* In4P3Sb (I-42m): rev-vdW-DF2 (remark: doubtful: it includes the strain energy of another functional's geometry) formation enthalpy -0.14 eV atom⁻¹
* Zn2CdGe3As6 (C2): optPBE-vdW formation enthalpy -0.09 eV atom⁻¹
* Sc4AsS4 (I4/m): DFT (PBEsol) formation enthalpy -1.84 eV atom⁻¹
* ZrIrPdAl (F-43m): DFT-LDA formation enthalpy -0.86 eV atom⁻¹
* W4SeS3Te4 (Cm): rVV10 formation enthalpy -0.36 eV atom⁻¹
* Y2SeS (R3m): HSE06 hybrid DFT formation enthalpy -2.12 eV atom⁻¹
* YAlO3 (Pmc21): DFT-LDA formation enthalpy -3.68 eV atom⁻¹; vs lab value: YAlO3 (perovskite, Pnma): formation enthalpy -1813.4 kJ/mol (298 K)
* Ti3ReCo2 (P4/mmm): PET-OMat-S (machine-learned potential) formation enthalpy -0.42 eV atom⁻¹